Computed values

α-quartz GeO$_2$ (P3$_1$21), hafnium substituting for germanium next to an oxygen vacancy defect (HfGe–VO), defect charge +1, electron spin 1/2, point symmetry ~C1 | DD-PBE0 on HSE06 geometries (remark: this charge is never the stable one) | total net spin on germanium atoms 0.65 electrons | total net spin on hafnium atoms 0.00 electrons | total net spin on oxygen atoms 0.35 electrons